First-principles data

r²SCAN predicts that Ge2S3Sc6Sn (C2/m, No. 12) has an ε′(633 nm) of 4.3 and an imaginary part of the dielectric constant at a wavelength of 633 nm of 15. r²SCAN+rVV10 predicts that indium monobismuthide (P6_3/m, No. 176) has an ε′(633 nm) of -20 and an imaginary part of the dielectric constant at a wavelength of 633 nm of 31. r²SCAN predicts that Cu2Sn2Sr (C2/m, No. 12) has an ε′(633 nm) of 4.3 and an imaginary part of the dielectric constant at a wavelength of 633 nm of 16. r²SCAN gives Ga3Hf3Ni2Rh (P-62m, No. 189) an ε′(633 nm) of 15 and an imaginary part of the dielectric constant at a wavelength of 633 nm of 19. r²SCAN gives TiCoRhSn (F-43m) an ε′(633 nm) of 25 and an imaginary part of the dielectric constant at a wavelength of 633 nm of 20. r²SCAN predicts that Al16Mg13 (I-43m, No. 217) has an ε′(633 nm) of -43 and an imaginary part of the dielectric constant at a wavelength of 633 nm of 29. r²SCAN predicts that AlCu2Ga2Sr (Cmcm, No. 63) has an ε′(633 nm) of 0.84 and an imaginary part of the dielectric constant at a wavelength of 633 nm of 28. r²SCAN gives Ce2Ge2In (P4/mbm, No. 127) an ε′(633 nm) of 5.3 and an imaginary part of the dielectric constant at a wavelength of 633 nm of 22. r²SCAN gives Ti7MoN8 (Fm-3m) an ε′(633 nm) of -13 and an imaginary part of the dielectric constant at a wavelength of 633 nm of 5.0. r²SCAN predicts that SnTi2 (Cmcm, No. 63) has an ε′(633 nm) of 2.1 and an imaginary part of the dielectric constant at a wavelength of 633 nm of 21. r²SCAN predicts that MgCuAuIn (F-43m) has an ε′(633 nm) of -13 and an imaginary part of the dielectric constant at a wavelength of 633 nm of 32. r²SCAN predicts that InPd5Se (P4/mmm, No. 123) has an ε′(633 nm) of -8.5 and an imaginary part of the dielectric constant at a wavelength of 633 nm of 21. r²SCAN predicts that AlIrNiTa (F-43m, No. 216) has an ε′(633 nm) of 14 and an imaginary part of the dielectric constant at a wavelength of 633 nm of 26. r²SCAN gives Au5Sb (Cmmm, No. 65) an ε′(633 nm) of -17 and an imaginary part of the dielectric constant at a wavelength of 633 nm of 22. r²SCAN gives Ba2Pd4Sb3Sc (P-4m2, No. 115) an ε′(633 nm) of -0.07 and an imaginary part of the dielectric constant at a wavelength of 633 nm of 10. r²SCAN gives Au3Ga2Rb (Pnma, No. 62) an ε′(633 nm) of -2.9 and an imaginary part of the dielectric constant at a wavelength of 633 nm of 18. r²SCAN gives CuPd2Pt2 (R-3m, No. 166) an ε′(633 nm) of -18 and an imaginary part of the dielectric constant at a wavelength of 633 nm of 20. r²SCAN gives BaCuInSn2 (Imm2) an ε′(633 nm) of -0.30 and an imaginary part of the dielectric constant at a wavelength of 633 nm of 25. r²SCAN gives L10 GaTi (P4/mmm, No. 123) an ε′(633 nm) of 2.9 and an imaginary part of the dielectric constant at a wavelength of 633 nm of 17. r²SCAN gives CaHfIr2Zr (I-4m2, No. 119) an ε′(633 nm) of 3.0 and an imaginary part of the dielectric constant at a wavelength of 633 nm of 13. r²SCAN predicts that Sc5ZnSn3 (P63/mcm) has an ε′(633 nm) of 1.7 and an imaginary part of the dielectric constant at a wavelength of 633 nm of 18. r²SCAN predicts that C2LaMnNi (I-4m2, No. 119) has an ε′(633 nm) of 2.3 and an imaginary part of the dielectric constant at a wavelength of 633 nm of 18. r²SCAN gives AlCu5La6 (Cmmm, No. 65) an ε′(633 nm) of -3.5 and an imaginary part of the dielectric constant at a wavelength of 633 nm of 18. r²SCAN predicts that Ca3AgIn12 (P4/mmm) has an ε′(633 nm) of -29 and an imaginary part of the dielectric constant at a wavelength of 633 nm of 18. r²SCAN gives Ag2Au3Pd4 (C2/m, No. 12) an ε′(633 nm) of -7.0 and an imaginary part of the dielectric constant at a wavelength of 633 nm of 17. r²SCAN predicts that europium monosilicide (Cmcm, No. 63) has an ε′(633 nm) of 9.6 and an imaginary part of the dielectric constant at a wavelength of 633 nm of 9.5. r²SCAN predicts that Ca4Mg3 (P6/mmm, No. 191) has an ε′(633 nm) of -11 and an imaginary part of the dielectric constant at a wavelength of 633 nm of 3.3. r²SCAN gives AsHfTi (I4/mmm, No. 139) an ε′(633 nm) of -1.1 and an imaginary part of the dielectric constant at a wavelength of 633 nm of 19. r²SCAN predicts that Ni5Pu (P6/mmm, No. 191) has an ε′(633 nm) of -5.2 and an imaginary part of the dielectric constant at a wavelength of 633 nm of 28. r²SCAN gives Au8Ga2Sn (C2/m, No. 12) an ε′(633 nm) of -20 and an imaginary part of the dielectric constant at a wavelength of 633 nm of 17. r²SCAN gives Fe6MgP4 (P-6m2, No. 187) an ε′(633 nm) of 5.0 and an imaginary part of the dielectric constant at a wavelength of 633 nm of 18. r²SCAN+rVV10 gives ordered HgSe0.5S0.5 (P3m1, No. 156) an ε′(633 nm) of 9.0 and an imaginary part of the dielectric constant at a wavelength of 633 nm of 3.6.